DFT results

[LDA] cubic MoWZrTa (space group F-43m, cubic): electronic DOS in a window of about ±0.2 eV centered on the Fermi energy = 1.081 states/eV per atom, average band velocity magnitude at EF = 5.685 10⁵ m/s